First-principles data

crystal, space group, case, theory, formation energy [eV]
CsTaMoSe2S2, Pmm2, "v_Se^0 defect, Se-rich", r2SCAN+rVV10, 3.45
ordered K1.75Li0.25Pb2O3, P1, "v_Pb^0 defect, Pb-rich", r2SCAN, 2.78
scandium tellurate, P321, "v_O^0 defect, O-rich", r2SCAN, 3.47
Ca33Mn4GeO38, R3, "v_Mn^0 defect, Mn-rich", r2SCAN+U, 1.30